First-principles data

With HSE06, we obtain for GdSrF5 in C2/c a theoretical lowest direct bandgap of 9.27 eV.